DFT results

Task: estimate the HISS result for V_O defect in the interface region of a-HfO2 on a-InGaZn4O7 (3.7 Å into the amorphous HfO2 from interface 1, at a site bonded to 3 Hf) (remark: one site in one model; shallow levels aren't counted; the defect moves or rebonds away from this site; a lower structure may be missing).
Answer: charge state stable throughout the band gap of amorphous InGaZn4O7 2 e

Q: What does r2SCAN + Landauer transport give for O in the Σ = 5 (310) symmetric tilt boundary of fcc Cu, tilt axis [001] (interstitial, 4.95 solute atoms per nm²) (remark: this method missed its lab check on pure metals' clean boundaries)?
A: The solute-induced increase in specific grain boundary resistance is 0.766 fΩ m², the specific resistance (resistance × area) is 0.919 fΩ m², the mean electron reflectivity is 51.3 % and the area-normalised Landauer conductance, G/A is 0.5577 ×10¹⁵ S/m².

Task: estimate the transition-state theory on rev-vdW-DF2//r2SCAN+rVV10 result for bis(ethylcyclopentadienyl)ruthenium adsorbed on a full inhibitor layer of acetylacetone (enol) (bound by Hacac + OH* → C5H7O2* + H2O; 2.0 per nm²) on a-TiO2 slab with 4.1 surface OH per nm² (1.46 nm² cell, gas at 10 Pa) (remark: not checked against measurements; one patch of a glass that a learned potential made; with estimated vibrations).
Answer: log₁₀ of the equilibrium fractional surface coverage of the undissociated molecule at 250 °C, reactions excluded -6.0

Task: estimate the r2SCAN+rVV10 result for HCl adsorbed on TiN(111), with a full layer of F in the places of the next N (coverage 1.08 per nm², intact) (remark: an idealized termination).
Answer: slab deformation energy 0.01 eV, energy cost of distorting the adsorbate from its free geometry to its adsorbed geometry 0.00 eV, interaction energy between the deformed adsorbate and the deformed surface -0.16 eV, nonlocal correlation contribution to the adsorption energy (dispersion) -0.10 eV, ΔZPVE upon adsorption 0.03 eV and largest harmonic wavenumber of the adsorbed species 2922 1/cm

Task: estimate the PBEsol + Boltzmann transport result for Si-terminated C11b MoSi2(112) with a flat, clean surface (cut with its top layer 0.67 Å above the next (Si) layer, primitive surface cell) (remark: the same calculation in r2SCAN missed its lab check on pure metals).
Answer: diffuse scattering fraction 1 - p (0 for specular scattering) 0.763, (ρ_film − ρ0)·t/2 for a thick film with two identical surfaces, averaged over current directions 84.72 μΩ cm nm, resistivity increase due to surface scattering times film thickness, per surface, for thick films carrying current along [11-1] 147.48 μΩ cm nm, resistivity increase due to surface scattering times film thickness, per surface, for thick films carrying current along [1-10] 22.88 μΩ cm nm, diffuse scattering fraction 1 - p before relaxation (0 for specular scattering) 0.764 and (ρ − ρ_bulk)·d per surface of a thick film in the fully diffuse limit 111.00 μΩ cm nm

Task: estimate the scalar-relativistic LDA result for a single gas-phase pair of neutral Cr and Re atoms (lowest electronic state found, relative to the separate atoms) (remark: not checked against measurements).
Answer: interaction potential at an internuclear distance of 0.3 Å 9936.2 eV, interaction potential at an internuclear distance of 0.35 Å 6610.1 eV, interaction potential at an internuclear distance of 0.4 Å 4489.0 eV, interaction potential at an internuclear distance of 0.45 Å 3126.1 eV, interaction potential at an internuclear distance of 0.5 Å 2237.2 eV and interaction potential at an internuclear distance of 0.6 Å 1211.7 eV

Task: estimate the r2SCAN+rVV10 result for the band of the symmetric Si-Cl stretch of Cl bonded to Si (mixed with the Si-Si stretch of SiH bonded to two Cl and Si; one mode per cell) at the reacting site after the step SiH2Cl2(g) → SiHCl2* + H* (at two bonded surface atoms (bare Si and bare Si)) on Si(110) surface with all other sites capped by H (1.3 nm² cell) (remark: the product may have lower forms).
Answer: average interatomic distance in the bonds that stretch 2.057 Å, k∥ (Cartesian, interatomic, along the bond) 14.3 eV/Å² and contribution of the assigned motion to the band 63 %

Task: estimate the transition-state theory on r2SCAN+rVV10 result for the reaction [CHO2]* + MoCl5 → Cl* + [CHO2]MoCl4* at a full inhibitor layer of HCOOH (bound by HCOOH → CHO2* + ½ H2; 7.4 per nm²), less one molecule per cell, on clean (110) surface of tungsten (1.48 nm² cell, gas at 10 Pa) (remark: not checked against measurements; the product can fall back, so it assumes a further step that takes 1 s; with estimated vibrations).
Answer: common logarithm of the net per-site reaction rate in s⁻¹ at 250 °C, competition from other reactions ignored -3.4, common logarithm of the net per-site reaction rate in s⁻¹ at 400 °C, competition from other reactions ignored -2.6 and common logarithm of the net per-site reaction rate in s⁻¹ at 550 °C, competition from other reactions ignored -3.2

Task: estimate the scalar-relativistic ωB97M-V result for a single gas-phase pair of neutral Ne and Rh atoms (lowest electronic state found, head-on collision, by centre-of-mass energy) (remark: not checked against measurements).
Answer: distance of closest approach at 1 eV 1.912 Å, distance of closest approach at 3 eV 1.681 Å, distance of closest approach at 10 eV 1.426 Å, distance of closest approach at 30 eV 1.190 Å, distance of closest approach at 100 eV 0.922 Å and distance of closest approach at 300 eV 0.688 Å

Task: estimate the LDA on r2SCAN+rVV10 geometries result for a free-standing (100) film of 12 cation layers cut from tetragonal (P42/nmc) HfO2 (indexed on a 3.6 × 3.6 × 5.2 Å cell, bare) (remark: not checked against measurements).
Answer: bulk energy difference ΔE, parent phase minus monoclinic (P21/c) phase 114.6 meV per cation

Q: What does DLPNO-CCSD(T)/CBS//B3LYP-D4 plus ωB97M-V/SMD solvation give for the combined attack of HF(aq) and H3O⁺(aq) that cleaves the Si–N bond in silicon nitride modeled as the cluster Si(NHSiH3)2F-NHSiH3 (3 further explicit waters, etchant at 1 mol/L, its parts already together, associative path) (remark: this method missed its lab check; the change with temperature is unreliable; ωB97M-V's Si-N barriers are far below those from measured etch rates)?
A: The common logarithm of the transition-state theory (TST) rate per bond per second with 1 molar pre-associated etchant at 80 °C is 6.7.

Task: estimate the HSE06 result for a vacancy on the In sublattice next to a Ti atom occupying an In lattice site (V_In–Ti_In) in bixbyite indium oxide (Ia-3) (charge -1, spin 1/2, on the In site with 6 O at a mean 2.18 Å and the In site with 6 O at a mean 2.19 Å, about C1 symmetry, nucleus: In with 6 O at 2.16 to 2.20 Å, 2.2 Å from the atom with the most spin) (remark: this charge is never the stable one; the isotropic part lacks core polarization).
Answer: A(¹¹⁵In) principal value (smallest in magnitude) -159 MHz, principal ¹¹⁵In hyperfine coupling constant of intermediate magnitude -160 MHz and A(¹¹⁵In) principal value (largest in magnitude) -162 MHz